Simulation summary

Compound	Symmetry	Theory	Remark	ω_max(Γ) [cm-1]
tetragonal Sc2KRbP2O	#107	SevenNet-l3i5 (machine-learned potential)	without LO-TO splitting	357
monoclinic GaAsO4	#14	SevenNet-l3i5 (machine-learned potential)	without LO-TO splitting	747
tetragonal Ti4N3	#139	GFN1-xTB (tight binding)	without LO-TO splitting	346
monoclinic Mg2TeSe5	#15	MACE-MPA-0 (machine-learned potential)	without LO-TO splitting	246